First-principles data

crystal & space group & theory & single-crystal elastic constant C13 [GPa] & single-crystal elastic constant C33 [GPa] & single-crystal elastic constant C44 [GPa] & ν$_{VRH}$ & polycrystalline longitudinal sound velocity [km/s] & polycrystalline shear wave velocity [km/s] \\
\hline
rhombohedral GaCu$_{2}$La & R$\bar{3}$m & PBEsol & 56.10 & 102.6 & 19.87 & 0.334 & 4.088 & 2.039 \\